Computed values

Q: What does r²SCAN+rVV10 give for Ba2ZnTe2F2 (P-4m2)?
A: The hydrostatic bulk modulus is 45.3 GPa.

Task: estimate the r²SCAN shifted to the HSE06 gap result for Ag3Cr3TiS8 (Cm).
Answer: refractive index at 589 nm (at 25° from c) 3.61, refractive index at 589 nm (at 24° from b) 3.68 and refractive index at 589 nm (at 40° from a) 3.71

Task: estimate the r²SCAN result for tetragonal Ga2Ni2Pd (P4/mbm).
Answer: plasma frequency 4.63 eV, rms Fermi velocity 4.59 ×10⁵ m/s, resistivity times mean free path 12.2 ×10⁻¹⁶ Ω m², lowest plasma frequency 4.43 eV, highest plasma frequency 5.00 eV and resistivity times mean free path along best axis 10.2 ×10⁻¹⁶ Ω m²

Task: estimate the r²SCAN+rVV10 result for monoclinic C13H12ClN3O3 (Cc).
Answer: volume 9.6 Å³ per atom

Task: estimate the r²SCAN result for tetragonal NdOs2Si2 (I4/mmm).
Answer: field gradient Vzz (Si) 2.56 ×10²¹ V/m² and field gradient's asymmetry (Si) 0.00

Q: What does r²SCAN give for tetragonal Al5MnPd4 (P4/mmm)?
A: The electrons per atom (filled shells, Mn 3d) is 5.8, the band centre from the Fermi level (filled shells, Mn 3d) is -2.58 eV, the electrons per atom (filled shells, Pd 4d) is 9.4, the band centre from the Fermi level (filled shells, Pd 4d) is -4.18 eV, the electrons per atom (filled shells, Al 3p) is 2.2 and the band centre from the Fermi level (filled shells, Al 3p) is -4.21 eV.

Q: What does r²SCAN give for Cu2MgSbS4 (I-42m)?
A: The volume is 21.3 Å³ per atom.

Q: What does r²SCAN give for rhombohedral Ba4NbO12Rh3 (R-3m)?
A: The interband ε2 (3 eV) is 1.6 and the interband ε2 (5 eV) is 6.6.

Task: estimate the r²SCAN result for YU3P4 (Cmmm).
Answer: states at Fermi level with spin-orbit coupling 0.79 per eV per atom

Task: estimate the r²SCAN shifted to the HSE06 gap result for monoclinic BeH3K (P21/c).
Answer: refractive index at 589 nm (along c) 1.60, refractive index at 589 nm (perpendicular to the bc plane) 1.61 and refractive index at 589 nm (along b) 1.62

Q: What does r²SCAN give for Sn3B3O7F (Pna21)?
A: The nearest neighbours (B–O) is 1.35 Å, the nearest neighbours (Sn–F) is 2.07 Å and the nearest neighbours (Sn–O) is 2.10 Å.

Q: What does HSE06 give for rhombohedral Ag2Cl6CrK (R3)?
A: The sizes of the largest moments within atomic spheres (Cr) is 2.78 μB.

Task: estimate the r²SCAN result for monoclinic CrRh2Te4 (C2/m).
Answer: states at the Fermi level 0.33 per eV per atom

Q: What does r²SCAN give for tetragonal Ga2MnV (P4/mmm)?
A: The states at the Fermi level is 0.35 per eV per atom.

Task: estimate the r²SCAN result for Ca2Ni4SnAs3 (P-4m2).
Answer: reflectance (450 nm) 29 %, reflectance (550 nm) 42 %, reflectance (633 nm) 50 % and reflectance (650 nm) 51 %

Task: estimate the r²SCAN result for rhombohedral Ca2CuPd3 (R-3m).
Answer: states at the Fermi level 0.36 per eV per atom

Task: estimate the r²SCAN result for orthorhombic Al5Fe4Rh (Pmmm).
Answer: log moment slope with log volume 1.52 and hydrostatic bulk modulus 140 GPa

Q: What does r²SCAN give for orthorhombic Co2Hf3Zr (Fmm2)?
A: The volume is 18.1 Å³ per atom.

Task: estimate the r²SCAN result for monoclinic GeLa8Zn2 (C2/m).
Answer: shear modulus 11.4 GPa, Young's modulus 30.7 GPa, Poisson ratio 0.35, density 6.42 g/cm³, hydrostatic bulk modulus 33.0 GPa and universal anisotropy index 2.7

Q: What does r²SCAN give for monoclinic GeSiTi2 (P21/m)?
A: The states at the Fermi level per eV per atom of its element (Ti 3d) is 0.42, the states at the Fermi level per eV per atom of its element (Ge 4s) is 0.003, the states at the Fermi level per eV per atom of its element (Ge 4p) is 0.044 and the states at the Fermi level per eV per atom of its element (Si 3p) is 0.039.

Q: What does r²SCAN give for tetragonal In3IrLa4 (P4/mmm)?
A: The plasma frequency is 3.55 eV, the rms Fermi velocity is 4.23 ×10⁵ m/s, the resistivity times mean free path is 18.5 ×10⁻¹⁶ Ω m², the lowest plasma frequency is 2.39 eV, the highest plasma frequency is 4.01 eV and the resistivity times mean free path along best axis is 14.8 ×10⁻¹⁶ Ω m².

Q: What does r²SCAN give for Li3LaU2Se6 (C2/m)?
A: The mean Bader charge (Li) is 0.91 e, the mean Bader charge (La) is 1.79 e, the mean Bader charge (U) is 1.83 e and the mean Bader charge (Se) is -1.36 e.

Q: What does r²SCAN+rVV10 give for trigonal CsGeI6La (P312)?
A: The electron density of states mass is 2.5 m_e, the effective density of conduction states at 300 K is 9.8e+19 per cm³, the distance to the next conduction band is 0.09 eV, the hole mass is 5.4 m_e, the hole density of states mass is 5.7 m_e and the effective density of valence states at 300 K is 3.4e+20 per cm³.

Task: estimate the r²SCAN result for tetragonal AgIn6La (P4/mmm).
Answer: nearest neighbours (In–In) 2.69 Å, nearest neighbours (Ag–In) 2.88 Å and nearest neighbours (La–In) 3.75 Å

Task: estimate the HSE06 result for Cm(HF)(BF4)2F (P21/m).
Answer: calculated band gap 7.92 eV

Task: estimate the r²SCAN+U result for monoclinic Fe3O12Te4 (P21/c).
Answer: electron mass (normal to the bc plane) 17 m_e and electron mass (along c) 39 m_e

Task: estimate the r²SCAN result for cubic AlNiY4 (F-43m).
Answer: states at the Fermi level per eV per atom of its element (Y 4d) 1.05, states at the Fermi level per eV per atom of its element (Ni 3d) 0.39 and states at the Fermi level per eV per atom of its element (Al 3p) 0.43

Task: estimate the r²SCAN result for orthorhombic Sn2Y3Zn3 (Cmcm).
Answer: magnetisation 0.090 T and spin polarisation at Fermi level 25 %

Q: What does r²SCAN give for tetragonal CuIn5Sc (P4/mmm)?
A: The formation energy is -0.22 eV per atom.

Task: estimate the r²SCAN result for monoclinic Ba2BiPd6 (C2/m).
Answer: electrons per atom (filled shells, Ba 5p) 6.0, band centre from the Fermi level (filled shells, Ba 5p) -13.25 eV, electrons per atom (filled shells, Pd 4d) 9.5, band centre from the Fermi level (filled shells, Pd 4d) -2.50 eV, electrons per atom (filled shells, Bi 6s) 1.7 and band centre from the Fermi level (filled shells, Bi 6s) -11.37 eV

Task: estimate the r²SCAN result for NbWMo (P3m1).
Answer: unscreened plasma energy of free electrons 7.61 eV, least unscreened plasma energy over polarisations 7.55 eV, lowest plasmon 10.78 eV, plasmonic quality −ε1/ε2 at 633 nm 0.12, sunlight absorbed by an opaque piece 34 % and daylight through a 10 nm film 17 %

Q: What does r²SCAN+rVV10 shifted to the HSE06 gap give for Al2Te3 (Cc)?
A: The refractive index at long wavelengths is 2.71, the electronic permittivity is 7.32, the refractive index at 589 nm is 3.00, the birefringence at long wavelengths is 0.064, the birefringence at 589 nm is 0.084 and the onset of direct absorption at 1 per μm is 2.34 eV.